Task: estimate the DD-PBE0 on HSE06 geometries result for a C–Au defect pair (CSi–AuSi) in Si (charge 0, spin 1/2, about Cs symmetry, nucleus: Si with 3 Si at 2.34 to 2.40 Å and 1 Au at 2.47 Å, 3.75 Å from the atom with the most spin, mean of 2 alike) (remark: the isotropic part lacks core polarization).
Answer: ²⁹Si Fermi contact term -27.3 MHz and ²⁹Si dipolar hyperfine coupling T (A∥ = a_iso + 2T) -6.60 MHz